Relaxed structures from a DFT study of the reaction Si3H8* + F* → SiH3SiH2SiH2* + HF* on Si-terminated IrSi(011) (axes b < a < c) precovered with 5.1 F per nm²

They can include metastable forms and reference structures, such as a clean host or a free molecule. Learned potentials proposed many of the starting structures, and made any amorphous part.

A slab (F8Ir48Si48), relaxed in rev-vdW-DF2 with the first 48 atoms held:
104
Lattice="13.176 0 0 -5.5698 11.9409 0 0 0 25" pbc="T T F"
Si 6.923 2.416 6
Si -0.296 2.818 6
Si 2.237 5.401 6
Si 8.194 5.803 6
Si -2.449 8.386 6
Si 3.507 8.788 6
Si 6.04 11.371 6
Si -1.179 11.774 6
Ir 0.398 0.6 6.788
Ir 4.62 2.107 6.788
Ir 8.888 3.585 6.788
Ir -0.066 5.092 6.788
Ir 4.201 6.571 6.788
Ir 8.423 8.078 6.788
Ir -0.485 9.556 6.788
Ir 3.737 11.063 6.788
Ir 6.696 0.194 7.05
Ir 10.963 1.672 7.05
Ir 2.009 3.179 7.05
Ir 6.277 4.657 7.05
Ir -2.677 6.164 7.05
Ir 1.59 7.643 7.05
Ir 5.812 9.15 7.05
Ir -3.096 10.628 7.05
Si 2.703 0.961 7.837
Si 8.66 1.364 7.837
Si 11.193 3.947 7.837
Si 3.973 4.349 7.837
Si 6.506 6.932 7.837
Si -0.713 7.334 7.837
Si 1.82 9.917 7.837
Si 7.777 10.319 7.837
Si 12.434 0.724 8.916
Si 5.215 1.126 8.916
Si 7.747 3.709 8.916
Si 0.528 4.111 8.916
Si 3.061 6.694 8.916
Si 9.018 7.096 8.916
Si -1.625 9.68 8.916
Si 4.331 10.082 8.916
Ir 10.131 0.415 9.704
Ir 1.222 1.894 9.704
Ir 5.444 3.401 9.704
Ir 9.712 4.879 9.704
Ir 0.758 6.386 9.704
Ir 5.025 7.864 9.704
Ir -3.929 9.371 9.704
Ir 0.339 10.849 9.704
Ir 7.512 1.514 9.887
Ir -1.368 2.974 9.883
Ir 2.819 4.481 9.877
Ir 7.103 5.942 9.89
Ir -1.849 7.477 9.901
Ir 2.437 8.947 9.936
Ir 6.626 10.459 9.885
Ir -2.254 11.919 9.88
Si 3.499 2.271 10.719
Si 9.507 2.647 10.717
Si -1.177 5.253 10.722
Si 4.773 5.639 10.746
Si 7.302 8.245 10.718
Si 0.142 8.624 10.741
Si 2.613 11.254 10.709
Si -4.554 11.605 10.708
Si 0.16 2.122 11.935
Si 6.09 2.517 11.932
Si 8.563 5.105 11.883
Si 1.418 5.465 11.86
Si 3.985 8.089 11.889
Si -3.275 8.48 11.927
Si -0.748 11.069 11.93
Si 5.225 11.474 11.929
Ir 6.858 0.284 12.508
Ir 10.986 1.864 12.504
Ir 2.201 3.28 12.529
Ir 6.246 4.851 12.495
Ir -2.545 6.23 12.507
Ir 1.636 7.793 12.51
Ir 5.993 9.256 12.523
Ir -3.085 10.817 12.488
Ir 4.176 1.331 12.734
Ir 7.976 7.307 12.731
Ir -1.006 8.813 12.734
Ir 3.294 10.276 12.695
Ir 7.497 11.818 12.73
Ir 8.354 2.847 12.751
Ir -0.486 4.336 12.755
Ir 3.722 5.883 12.862
Si 10.339 4.015 13.394
Si 9.067 0.616 13.583
Si 1.878 1.016 13.605
Si 4.387 3.62 13.639
Si -0.363 6.613 13.595
Si 5.716 7.03 13.646
Si 8.2 9.605 13.596
Si 0.984 9.992 13.582
F 2.389 6.755 14.368
F 9.255 0.589 15.179
F 1.79 1.144 15.204
F 4.593 3.527 15.229
F -0.268 6.635 15.194
F 5.674 7.163 15.244
F 8.368 9.567 15.193
F 0.933 10.086 15.183
